## 1L-Mo$_x$W$_{1-x}$Se$_2$ (x = 0.5)/1L-ZrNCl
r2SCAN+rVV10 with HSE06 band edges results
remark: this method failed a lab check: barrier for holes
valence-band offset (ZrNCl minus Mo$_{0.5}$W$_{0.5}$Se$_2$): -2.04 eV

## 1L-MgCl$_2$/1L-WTeS
r2SCAN+rVV10 with HSE06 band edges results
remark: this method failed a lab check: barrier for holes
valence-band offset (WTeS minus MgCl$_2$): 3.17 eV

## 1L-Ca(OH)$_2$/1L-MoS$_2$
r2SCAN+rVV10 with HSE06 band edges results
remark: this method failed a lab check: barrier for holes
valence-band offset (MoS$_2$ minus Ca(OH)$_2$): -0.0810 eV

## 1L-GeI$_2$/1L-In2Se3-up
r2SCAN+rVV10 with HSE06 band edges results
remark: this method failed a lab check: barrier for holes
valence-band offset (In$_2$Se$_3$-up minus GeI$_2$): -0.571 eV

## CdBr2 on HfSSe
r2SCAN+rVV10 with HSE06 band edges results
remark: this method failed a lab check: barrier for holes
valence-band offset (HfSSe minus CdBr$_2$): 1.70 eV

## 1L-PbO/1L-MoTe$_2$
r2SCAN+rVV10 with HSE06 band edges results
remark: this method failed a lab check: barrier for holes
valence-band offset (MoTe$_2$ minus PbO): 0.382 eV

## 1L-AlOCl/1L-BiITe
r2SCAN+rVV10 with HSE06 band edges results
remark: this method failed a lab check: barrier for holes
valence-band offset (BiITe minus AlOCl): 3.13 eV

## 1L-SnSe/1L-Bi$_2$Te$_2$Se
r2SCAN+rVV10 with HSE06 band edges results
remark: unreliable, as it has next to no gap; this method failed a lab check: barrier for holes
valence-band offset (Bi$_2$Te$_2$Se minus SnSe): -0.866 eV

## 1L-SnS/1L-In2Se3-tet
r2SCAN+rVV10 with HSE06 band edges results
remark: this method failed a lab check: barrier for holes
valence-band offset (In$_2$Se$_3$-tet minus SnS): -0.383 eV

## 1L-WTeS/1L-PtSTe
r2SCAN+rVV10 with HSE06 band edges results
remark: this method failed a lab check: barrier for holes
valence-band offset (PtSTe minus WTeS): 0.944 eV

## 1L-YOI/1L-HfNI
r2SCAN+rVV10 with HSE06 band edges results
remark: this method failed a lab check: barrier for holes
valence-band offset (HfNI minus YOI): 1.64 eV

## 1L-YOI/1L-ZrS$_3$
r2SCAN+rVV10 with HSE06 band edges results
remark: this method failed a lab check: barrier for holes
valence-band offset (ZrS$_3$ minus YOI): 0.219 eV

## 1L-InSe/1L-MoO$_3$
r2SCAN+rVV10 with HSE06 band edges results
remark: unreliable, as it has next to no gap; this method failed a lab check: barrier for holes
valence-band offset (MoO$_3$ minus InSe): -2.33 eV

## PtS2 on WTeSe
r2SCAN+rVV10 with HSE06 band edges results
remark: this method failed a lab check: barrier for holes
valence-band offset (WTeSe minus PtS$_2$): 1.46 eV

## 1L-ZrNBr/1L-In2Se3-oct
r2SCAN+rVV10 with HSE06 band edges results
remark: this method failed a lab check: barrier for holes
valence-band offset (In$_2$Se$_3$-oct minus ZrNBr): 0.115 eV

## 1L-MgBr$_2$/1L-PtS$_2$
r2SCAN+rVV10 with HSE06 band edges results
remark: this method failed a lab check: barrier for holes
valence-band offset (PtS$_2$ minus MgBr$_2$): 1.16 eV

## 1L-AlOCl/1L-InSe
r2SCAN+rVV10 with HSE06 band edges results
remark: this method failed a lab check: barrier for holes
valence-band offset (InSe minus AlOCl): 2.44 eV

## 1L-phosphorene/1L-Cu$_2$WS$_4$
r2SCAN+rVV10 with HSE06 band edges results
remark: this method failed a lab check: barrier for holes
valence-band offset (Cu$_2$WS$_4$ minus phosphorene): -0.947 eV

## 1L-Bi$_2$Se$_3$/1L-CdI$_2$
r2SCAN+rVV10 with HSE06 band edges results
remark: this method failed a lab check: barrier for holes
valence-band offset (CdI$_2$ minus Bi$_2$Se$_3$): -0.374 eV

## 1L-Mo$_x$W$_{1-x}$Se$_2$ (x = 0.5)/1L-WSe$_2$
r2SCAN+rVV10 with HSE06 band edges results
remark: this method failed a lab check: barrier for holes
valence-band offset (WSe$_2$ minus Mo$_{0.5}$W$_{0.5}$Se$_2$): 0.182 eV

## 1L-GeSe/1L-WSe$_2$
r2SCAN+rVV10 with HSE06 band edges results
remark: this method failed a lab check: barrier for holes
valence-band offset (WSe$_2$ minus GeSe): -0.281 eV

## 1L-ZrSeS/1L-HfSeS
r2SCAN+rVV10 with HSE06 band edges results
remark: this method failed a lab check: barrier for holes
valence-band offset (HfSeS minus ZrSeS): 0.102 eV

## 1L-MoTe$_2$/1L-Bi$_2$Te$_3$
r2SCAN+rVV10 with HSE06 band edges results
remark: unreliable, as it has next to no gap; this method failed a lab check: barrier for holes
valence-band offset (Bi$_2$Te$_3$ minus MoTe$_2$): -0.497 eV

## 1L-WS$_2$/1L-WSTe
r2SCAN+rVV10 with HSE06 band edges results
remark: this method failed a lab check: barrier for holes
valence-band offset (WSTe minus WS$_2$): 1.18 eV